Computed values

| Formula | System | Functional | Remark | Result |
|---|---|---|---|---|
| W in place of one Al atom 1.1 Å below the Al-terminated Al3Ti(110) surface | - | rev-vdW-DF2 | this method missed its lab check on pure metals | substitution energy (W taken from solid W, Al returned to solid Al) 0.95 eV; segregation energy (from the like site 4.0 Å deep, negative if this site is favored) -0.16 eV |
| Ti substituting for one Pt atom at a depth of 4.6 Å in Pt(111) | - | RPBE on rescaled rev-vdW-DF2 geometries | the same calculation in rev-vdW-DF2 missed its lab check on pure metals | substitution energy (Ti taken from solid Ti, Pt returned to solid Pt) -3.90 eV |
| substitutional Cu on the Si site 0.6 Å below the Ni-terminated δ-Ni$_{2}$Si(100) surface | shortest axis b, longest axis c | RPBE on rescaled rev-vdW-DF2 geometries | the same calculation in rev-vdW-DF2 missed its lab check on pure metals; the clean slab may be magnetic | substitution energy (Cu taken from solid Cu, Si returned to solid Si) 1.91 eV |
| Cu in place of one Zr atom 4.3 Å below the Si-terminated ZrSi2(021) surface | axes c < a < b, Cu relaxes off the site | rev-vdW-DF2 | this method missed its lab check on pure metals | substitution energy (Cu taken from solid Cu, Zr returned to solid Zr) 4.13 eV; segregation energy (from the like site 4.6 Å deep, negative if this site is favored) 0.25 eV |